Calculated properties

compound	space group	system	functional	complexity factor with 10²⁰ holes per cm³ at 300 K	peak power factor with holes at 300 K for 10 fs [μW/(cm K²)]	peak power factor with holes at 300 K for 10 fs along the best axis [μW/(cm K²)]	ratio of the best axis's peak power factor with holes at 300 K to the worst axis's at that doping
rhombohedral GaAlO3 (gallium aluminum oxide)	R-3, #148	temperature: 300, doping: 20	DFT-r2SCAN	4.7	28.0	39.2	1.7